Simulation summary

With r2SCAN-D4//ωB97X-D3(BJ), we obtain for gaseous GeCl2Br2 (name: dibromodichlorogermane) (remark: not checked against measurements) an adiabatic ionization energy of 10.30 eV, a vertical electron affinity (VEA) of 1.16 eV, an adiabatic electron affinity (AEA) of 2.33 eV and a VDE (anion) of 3.52 eV.
With ωB97M-V//ωB97X-D3(BJ), we obtain for gaseous BF2(NCMe) (name: (acetonitrile)difluoroboron) (remark: not checked against measurements) an adiabatic ionization energy of 6.37 eV.
Calculations on gaseous GeI2 (name: diiodogermylene) with ωB97M-V//ωB97X-D3(BJ) (remark: not checked against measurements) yield an adiabatic ionization energy of 8.98 eV and an adiabatic electron affinity (AEA) of 1.90 eV.
Calculations on gaseous Ta(allyl)Cl3 (name: (allyl)trichlorotantalum) with ωB97M-V//ωB97X-D3(BJ) (remark: not checked against measurements) yield an adiabatic ionization energy of 7.04 eV.
With r2SCAN-D4//ωB97X-D3(BJ), we obtain for gaseous GaMe2Br (name: bromodimethylgallium) (remark: not checked against measurements) an adiabatic ionization energy of 9.05 eV, an adiabatic electron affinity (AEA) of 0.61 eV and a VDE (anion) of 1.61 eV.
Calculations on gaseous InCl3(PH3) (name: trichloro(phosphine)indium) with PBE0-D3(BJ)//ωB97X-D3(BJ) (remark: not checked against measurements; DFT may falsely share the charge between the ion's pieces) yield an adiabatic ionization potential (cation consists of loosely bound fragments) of 9.51 eV.
Calculations on gaseous SiCl2Br (name: bromodichlorosilyl radical) with r2SCAN-D4//ωB97X-D3(BJ) yield an adiabatic ionization energy of 7.88 eV.
With r2SCAN-D4//ωB97X-D3(BJ), we obtain for gaseous SiF (name: fluorosilylidyne radical) an adiabatic ionization energy of 7.56 eV.